compound	symmetry	functional	result
monoclinic GaInS2Se2Zn	C2, monoclinic	r²SCAN	C46 0.3 GPa
SrSnSiO5	C2/c	r²SCAN	C46 26.5 GPa
orthorhombic FePV	Pnma, orthorhombic	r²SCAN	C44 152 GPa; C55 161 GPa; C66 150 GPa
HfZr2PdCu2Al3	Amm2	r²SCAN	C11 209 GPa; C12 108 GPa; C13 106 GPa; C22 229 GPa; C23 83.7 GPa; C33 227 GPa
hexagonal Cu2YZn3	P6/mmm, hexagonal	r²SCAN	C11 164 GPa; C12 68.8 GPa; C13 72.4 GPa; C33 193 GPa; C44 54.4 GPa
orthorhombic Ge2LuNi	Cmcm, orthorhombic	r²SCAN	C11 151 GPa; C12 86.8 GPa; C13 77.5 GPa; C22 169 GPa; C23 125 GPa; C33 143 GPa
CaCuSb	P63/mmc	r²SCAN	C11 148 GPa; C12 47.4 GPa; C13 25.8 GPa; C33 70.7 GPa; C44 31.3 GPa
I-Cu2Se4W	-	r2SCAN+rVV10	C11 96.9 GPa; C12 14.8 GPa; C13 12.4 GPa; C33 30.0 GPa; C44 12.6 GPa; C66 23.0 GPa
monoclinic As5La	P2_1/m, monoclinic	r²SCAN	C44 19.3 GPa; C55 28.1 GPa; C66 29.4 GPa; C15 -11.3 GPa; C25 -1.1 GPa; C35 -18.2 GPa
La2RhIrGe4	Amm2	r²SCAN	C44 48.7 GPa; C55 49.0 GPa; C66 29.1 GPa
orthorhombic Ag2F8HfSr	Pmmm, orthorhombic	r²SCAN	C44 15.9 GPa; C55 28.3 GPa; C66 13.6 GPa
rhombohedral AgAu3S2	R-3m, rhombohedral	r2SCAN+rVV10	C11 53.0 GPa; C12 36.4 GPa; C13 63.4 GPa; C33 114 GPa; C44 11.9 GPa; C14 -7.8 GPa
monoclinic B2BaCuO5	C2, monoclinic	r²SCAN	C44 14.7 GPa; C55 23.5 GPa; C66 39.3 GPa; C15 -12.1 GPa; C25 7.6 GPa; C35 2.3 GPa
Gd2Mn3Sb4S12	P-1	r²SCAN	C45 -4.2 GPa; C46 -2.6 GPa; C56 0.5 GPa
monoclinic KMo5O13	P2_1, monoclinic	r2SCAN+U	C46 -4.5 GPa
NiCoP2S6	C2	r2SCAN+rVV10	C46 -1.9 GPa
tetragonal AlPd3	P4/mbm, tetragonal	r²SCAN	C11 274 GPa; C12 104 GPa; C13 141 GPa; C33 249 GPa; C44 76.8 GPa; C66 37.6 GPa
La2RhPd3Ge4	P-4m2	r²SCAN	C11 178 GPa; C12 71.9 GPa; C13 109 GPa; C33 160 GPa; C44 53.8 GPa; C66 9.9 GPa
orthorhombic C12H12CoN10O2	Aea2, orthorhombic	r2SCAN+rVV10	C11 68.1 GPa; C12 56.0 GPa; C13 16.5 GPa; C22 84.1 GPa; C23 14.3 GPa; C33 25.2 GPa
tetragonal O3SZn4	I-42m, tetragonal	r²SCAN	C11 158 GPa; C12 113 GPa; C13 112 GPa; C33 147 GPa; C44 61.0 GPa; C66 61.0 GPa
tetragonal Al4CoNi3	P4/mmm, tetragonal	r²SCAN	C11 242 GPa; C12 142 GPa; C13 141 GPa; C33 261 GPa; C44 138 GPa; C66 140 GPa
triclinic Br3FeH4N	P1, triclinic	r2SCAN+U+rVV10	C44 9.7 GPa; C55 3.4 GPa; C66 5.4 GPa; C14 0.0 GPa; C15 -2.5 GPa; C16 -4.9 GPa
triclinic Ag2AlSe4Te	P1, triclinic	r2SCAN+rVV10	C45 1.1 GPa; C46 -1.0 GPa; C56 -2.3 GPa
monoclinic IrLa4Pd2	C2/m, monoclinic	r²SCAN	C46 -0.9 GPa